According to DFT (r2SCAN), MgPt3Si [Cm] has a mean net atomic charge of Mg from Bader analysis of 1.65 e, a mean net atomic charge of Pt from Bader analysis of -1.12 e and a mean net atomic charge of Si from Bader analysis of 1.70 e. At the DFT (r2SCAN) level, tetragonal Pt3BaSi [P4mm] shows a mean net atomic charge of Ba from Bader analysis of 1.32 e, a mean net atomic charge of Pt from Bader analysis of -0.92 e and a mean net atomic charge of Si from Bader analysis of 1.46 e. At the DFT (r2SCAN) level, orthorhombic ordered Ba0.5Ca2.5Ag [Immm] shows a mean net atomic charge of Ba from Bader analysis of 1.11 e and a mean net atomic charge of Ag from Bader analysis of -2.55 e. At the DFT (r2SCAN) level, orthorhombic AlMnCrB2 [Amm2] shows a mean net atomic charge of Cr from Bader analysis of 0.40 e, a mean net atomic charge of Mn from Bader analysis of 0.18 e, a mean net atomic charge of Al from Bader analysis of 1.64 e and a mean net atomic charge of B from Bader analysis of -1.11 e. At the DFT (r2SCAN) level, rhombohedral Ir3CoY2 [R-3m] shows a mean net atomic charge of Y from Bader analysis of 1.68 e, a mean net atomic charge of Co from Bader analysis of 0.06 e and a mean net atomic charge of Ir from Bader analysis of -1.14 e. At the r2SCAN+U level, tetragonal MnSr2TeO6 [I4/m] shows a mean net atomic charge of Sr from Bader analysis of 1.64 e, a mean net atomic charge of Mn from Bader analysis of 1.59 e, a mean net atomic charge of Te from Bader analysis of 3.38 e and a mean net atomic charge of O from Bader analysis of -1.38 e. At the DFT (r2SCAN) level, cubic Ca3PN [Pm-3m] shows a mean net atomic charge of Ca from Bader analysis of 1.40 e, a mean net atomic charge of P from Bader analysis of -2.15 e and a mean net atomic charge of N from Bader analysis of -2.05 e. According to DFT (r2SCAN), tetragonal Nb5Ti2 [I4/mmm] has a mean net atomic charge of Ti from Bader analysis of 0.55 e and a mean net atomic charge of Nb from Bader analysis of -0.22 e.